First-principles data

compound & case & method & remark & C_Q (e²qQ/h) of ¹⁷O [MHz] \\
\hline
amorphous form of InGaZnO₄ & O atom (bonded to 3 In at 2.07 to 2.17 Å), defect-free quenched configuration #8 & LAK on r²SCAN geometries & such values missed their lab check; a learned potential made the glass & 2.78 \\